Calculated properties

| crystal | symmetry | functional | remark | result |
|---|---|---|---|---|
| MnFe₂CuTe₄ | P-42m | DFT (PBEsol) | not the ground state | total magnetic moment per atom 0.7 μB per atom |
| TaNi₂ | Fmmm | vdW-DF2 | - | N(E) within ~0.4 eV of EF 0.551 states/eV per atom |